According to Meep, on r2SCAN, As3 Fe4 Ge1 in Pm, #6 has a wire-grid polarizer extinction ratio at 248 nm of 33.5 dB and a transmittance of the wire-grid polariser at a wavelength of 248 nm of 47 %.
According to Meep, on r2SCAN, Sr5Bi3O12 in P-1 has a wire-grid polarizer extinction ratio at 248 nm of 5.6 dB and a transmittance of the wire-grid polariser at a wavelength of 248 nm of 75 %.
At the Meep, on r2SCAN+rVV10 level, Ge5SbTe7 in Cm shows a wire-grid polarizer extinction ratio at 248 nm of 17.6 dB and a transmittance of the wire-grid polariser at a wavelength of 248 nm of 47 %.
According to Meep, on r2SCAN, Al2 Co1 Fe4 in R-3m, #166 has a wire-grid polarizer extinction ratio at 248 nm of 23.4 dB and a transmittance of the wire-grid polariser at a wavelength of 248 nm of 44 %.